DFT results

crystal  symmetry  system  theory  result
La2RuNi3 intermetallic  R-3m  zirconium-on-lanthanum substitution, 1 in 8  r2SCAN+SOC  substitution energy -0.1 eV
Ti3Ag4 intermetallic  I4/mmm  neutral silver on the titanium site (next to 6 Ag and 8 Ti), 35-atom cell, Ag-rich  PET-OMat-S (machine-learned potential)  formation energy 1.0 eV